First-principles data

- Sc-Ru-Ni-Sn compound Sc3Ru2NiSn3, (10-10)-oriented film, thickness ≈ 13 Å, indices referred to the ordered cell, Lu substituted for the outermost Sc: HISS+SOC work function 3.78 eV
- InPS2Se2 (P1), Sn substituting for In, 1 in 6: DFT-PBEsol calculated widest gap near the Fermi level 0.917 eV, calculated gap between filled and empty levels 0.000 eV